Task: estimate the ωB97X-D3(BJ) result for the exit-channel complex of the gas-phase SnH₃Cl + AlH₃ → SnH₄ + AlH₂Cl ligand exchange (spin singlet).
Answer: Al-Cl distance (bond that the reaction forms) 2.14 Å and Al-Cl Mayer bond order (bond that the reaction forms) 1.02

Q: What does ωB97X-D3(BJ) give for the reactant adduct in the vapor-phase ligand-exchange step VCl₄ + AlH(CH₃)₂ → VHCl₃ + Al(CH₃)₂Cl (multiplicity: doublet)?
A: The Al-Cl distance (bond that the reaction forms) is 2.62 Å and the Al-Cl Mayer bond order (bond that the reaction forms) is 0.24.